Calculated properties

[r2SCAN+rVV10] AlVO4 in Cmcm: mass per unit volume = 3.69 g/cm^3, E_compound − E_competing phases = 11 meV per atom, E_coh per atom = 6.22 eV atom⁻¹
[r2SCAN, against HSE06's band edges] ZnCaO2 in R-3m, gold interstitial (Au_i): donor ionization energy = 0.45 eV, acceptor ionization energy = 4.02 eV, ionisation energy of the defect's deepest level with respect to the closer band edge = 1.15 eV
[r2SCAN+rVV10] Ti2PTe2 in R-3m: E_exf = 22.6 meV Å⁻²
[DFT-r2SCAN] ZrMg4N4 (110) surface in P-1 (remark: may be polar): surface formation energy = 1.50 J/m²
[r2SCAN+rVV10] SnCd30Se16S16 in Cm: bulk modulus = 52 GPa
[DFT-r2SCAN] Ga9Ge2SiBiAs5 in P3m1: atomic volume = 23.4 A^3/atom
[DFT-HSE06] BiMn3(IO3)(SeO3)7 in P1: formation enthalpy = -0.90 eV atom⁻¹
[DFT-r2SCAN] YNaBr4 (010) surface in P2/c: surface formation energy = 0.14 J/m²